Computed values

1. fully strained Al0.25Ga0.75N epilayer on GaN(0001), Al atom (bonded to 3 N at 1.86 Å; 2.1 Å from the defect's centre; 4.0 Å into the Al0.25Ga0.75N from the interface at the Ga face (0001) of GaN) at an N vacancy (charge +1; 6.1 Å into the Al0.25Ga0.75N from the interface at the Ga face (0001) of GaN) in a stack: HSE06 ΔSCF (remark: atoms' shifts narrowly missed their lab check; one small model of the interface; the alloy is an ordered stand-in; the frozen core made Al's shifts 12% off in test molecules) change in the same atom's Al 2p binding energy on introducing the defect 0.87 eV
2. Al2O3 on Al0.25Ga0.75N(0001), Al atom (bonded to 3 N at 1.80 to 1.82 Å; 2.4 Å from the defect's centre; 3.3 Å into the Al0.25Ga0.75N from the interface at the Ga face (0001) of Al0.25Ga0.75N) at an N vacancy (charge +3; 4.0 Å into the Al0.25Ga0.75N from the interface at the Ga face (0001) of Al0.25Ga0.75N) in a stack: r²SCAN ΔSCF on HSE06 geometries (remark: atoms' shifts narrowly missed their lab check; one small model of the interface; the glass has partly ordered; the frozen core made Al's shifts 12% off in test molecules) change in the same atom's Al 2p binding energy on introducing the defect 1.74 eV
3. amorphous Al2O3 capped with amorphous ZrO2, Al atom (bonded to 3 O at 1.86 to 1.89 Å and 1 Zr at 3.15 Å; 1.7 Å from the defect's centre; 1.6 Å into the amorphous Al2O3 from the interface) at an O vacancy (charge 0; 0.1 Å into the amorphous Al2O3 from the interface) in a stack: HSE06 ΔSCF (remark: atoms' shifts narrowly missed their lab check; one small model of the interface; the frozen core made Al's shifts 12% off in test molecules) Al 2p core-level shift with respect to the mean binding energy in the interior of a-Al2O3 without the defect -1.13 eV
4. amorphous Al2O3 on amorphous InGaZn4O7, Al atom (bonded to 4 O at 1.82 to 2.09 Å and 1 Zn at 2.77 Å; 1.9 Å from the defect's centre; 0.1 Å into the amorphous InGaZn4O7 from the interface) at an O vacancy (charge 0; 0.1 Å into the amorphous Al2O3 from the interface) in a stack: HSE06 ΔSCF (remark: atoms' shifts narrowly missed their lab check; one small model of the interface; includes a wider rearrangement of the stack; the frozen core made Al's shifts 12% off in test molecules) change in the same atom's Al 2p binding energy on introducing the defect -0.50 eV
5. amorphous InGaZnO4 capped with amorphous Al2O3, Al atom (bonded to 4 O at 1.69 to 1.82 Å; 2.8 Å from the defect's centre; 4.0 Å into the amorphous Al2O3 from the interface) at an O vacancy with added N (charge +4; spin moment 1 μB; 1.5 Å into the amorphous Al2O3 from the interface) in a stack: HSE06 ΔSCF (remark: atoms' shifts narrowly missed their lab check; one small model of the interface; the mean of any spin-split line; includes a wider rearrangement of the stack; an unsure alignment; atoms move off their sites; the frozen core made Al's shifts 12% off in test molecules) change in the same atom's Al 2p binding energy on introducing the defect 1.05 eV